Computed values

r2SCAN meta-GGA gives YInPb2O7 (yttrium indium lead oxide) (#74) an enthalpy of formation of -1.8 eV atom⁻¹.
r2SCAN meta-GGA predicts that Mg3La3CoPd2 (P-62m) has an enthalpy of formation of -0.4 eV atom⁻¹.
DFT (PBEsol) predicts that Cr2N (P42/mnm) has an enthalpy of formation of -0.5 eV atom⁻¹. Measurements on Cr2N (P-31m) find a formation enthalpy of -114 kJ/mol, or -0.394 eV/atom (298 K).
r2SCAN meta-GGA gives Al7P5As2 (#119) an enthalpy of formation of -0.7 eV atom⁻¹.
optB88-vdW predicts that Sc3In3SnSe8 (scandium indium tin selenide) (#166) (remark: doubtful: it includes the strain energy of another functional's geometry) has an enthalpy of formation of -1.1 eV atom⁻¹.
MACE-MPA-0 (machine-learned potential) gives Ca2BiI (calcium bismuth iodide) (#74) an enthalpy of formation of -1.2 eV atom⁻¹.
MACE-MPA-0 (machine-learned potential) predicts that MnFe5PtCo (Amm2) has an enthalpy of formation of 0.0 eV atom⁻¹.
GAM gives FeCuSn (Cmcm) (remark: doubtful: it includes the strain energy of another functional's geometry) an enthalpy of formation of 0.1 eV atom⁻¹.
r2SCAN meta-GGA gives Pb3MgTeSSe2 (C2/m) an enthalpy of formation of -0.8 eV atom⁻¹.
DFT (PBEsol) gives GaAlPAs (#8) an enthalpy of formation of -0.4 eV atom⁻¹.
DFT (PBEsol) predicts that Ge2Nb2O7 (C2/m) has an enthalpy of formation of -2.1 eV atom⁻¹.
PET-OMat-S (machine-learned potential) gives Ni3Co7 intermetallic (#12) an enthalpy of formation of 0.0 eV atom⁻¹.
HSE06 hybrid DFT predicts that SrAuBi intermetallic (#187) (remark: doubtful: it includes the strain energy of another functional's geometry) has an enthalpy of formation of -0.8 eV atom⁻¹.
DFT-LDA predicts that BaPbHgO2Br2 (#8) (remark: doubtful: it includes the strain energy of another functional's geometry) has an enthalpy of formation of -1.7 eV atom⁻¹.
RPA@r2SCAN predicts that TiRu2MoN4 (titanium ruthenium molybdenum nitride) (#156) has an enthalpy of formation of -0.1 eV atom⁻¹.
DFT (PBEsol) predicts that AuAsS4 (#15) has an enthalpy of formation of 0.0 eV atom⁻¹.
PET-OMat-S (machine-learned potential) gives Ti4Ir2Si3Ge (#74) an enthalpy of formation of -0.8 eV atom⁻¹.
LAK gives tristrontium aluminate (Sr3Al2O6) (#139) (remark: doubtful: it includes the strain energy of another functional's geometry) an enthalpy of formation of -3.2 eV atom⁻¹. When Sr3Al2O6 (Pa-3) is measured, the formation enthalpy is -3.3303 eV/atom (298 K).
AM05 gives ordered Sn0.6Si0.4 (#160) (remark: doubtful: it includes the strain energy of another functional's geometry) an enthalpy of formation of 0.1 eV atom⁻¹.
mBEEF predicts that NbMoSi2C4 (#156) (P3m1 ordering, 30% unlike pairs) (remark: doubtful: it includes the strain energy of another functional's geometry) has an enthalpy of formation of 0.2 eV atom⁻¹.
PET-OMat-S (machine-learned potential) predicts that VNiGa (P63/mmc) has an enthalpy of formation of -0.3 eV atom⁻¹.
PET-OMat-S (machine-learned potential) predicts that Co6AlGaSi4 (cobalt aluminum gallium silicide) (#191) has an enthalpy of formation of -0.5 eV atom⁻¹.
LAK predicts that Ni3AgSn2Sb (Cm) (remark: doubtful: it includes the strain energy of another functional's geometry) has an enthalpy of formation of 0.1 eV atom⁻¹.
r2SCAN meta-GGA predicts that La6MoO12 (lanthanum molybdenum oxide) (#148) has an enthalpy of formation of -3.5 eV atom⁻¹.
r2SCAN+D3(BJ) predicts that H5NCl2 (#44) has an enthalpy of formation of -0.7 eV atom⁻¹.
PET-OMat-S (machine-learned potential) predicts that Sn4Ge7C5 (#6) has an enthalpy of formation of 0.5 eV atom⁻¹.
DFT (PBEsol) predicts that Cs4RbKAs2 (cesium rubidium potassium arsenide) (#187) has an enthalpy of formation of -0.3 eV atom⁻¹.
DFT (PBEsol) predicts that Mg2SnZnO4 (magnesium tin zinc oxide) (#10) has an enthalpy of formation of -1.8 eV atom⁻¹.
optB88-vdW gives Pd5Cu3 (P4/mmm) an enthalpy of formation of -0.1 eV atom⁻¹.
PET-OMat-S (machine-learned potential) predicts that Cr2NiPt5 intermetallic (#139) has an enthalpy of formation of -0.2 eV atom⁻¹.
PET-OMAD-S (machine-learned potential) predicts that AuCuBr6 (P3) has an enthalpy of formation of -0.2 eV atom⁻¹.
DFT (PBEsol) predicts that InB3N2P2 (Pm) has an enthalpy of formation of -0.2 eV atom⁻¹.